DFT results

With DD-RSH-CAM, we obtain for Na at the Mo position (Na$_\text{Mo}$) in rhombohedral molybdenum disulfide a distance from the Na atom to its nearest neighbour, S (charge -3) of 2.56 Å and a displacement of the Na atom from the lattice site (charge -3) of 0.02 Å.

With HSE, we obtain for Na_W point defect in suspended monolayer 2H-WS$_{2}$ (remark: such sites, shapes and spins missed their lab check) a distance from the Na atom to its nearest neighbour, S (charge -1) of 2.59 Å, a Bader charge of the Na atom (charge -1) of 0.81 e, a net spin moment (charge -2) of 1 μB, a distance from the Na atom to its nearest neighbour, S (charge -2) of 2.57 Å and a Bader charge of the Na atom (charge -2) of 0.81 e.